Formula, System, Functional, Remark, Onset of the O K-edge absorption (where the cross-section reaches 0.25 Mb) [eV], Centroid of the O K-edge absorption (over 528 to 548 eV) [eV], Peak energy of the O K-edge absorption (1st of 2 peaks) [eV], Peak energy of the O K-edge absorption (2nd of 2 peaks) [eV]
InGaZnO4 quenched into the amorphous state at 3 K ps⁻¹, "O atom (neighbours Ga at 1.80 Å (which has 4 O), In at 2.08 Å (6 O), In at 2.31 Å (5 O)), pristine, quenched model 1, 1 eV broadening, energies calibrated against the measured ZnO peak", r2SCAN with half a core hole, such values missed their lab check; a learned potential made the glass, 531.56, 538.61, 533.3, 537.7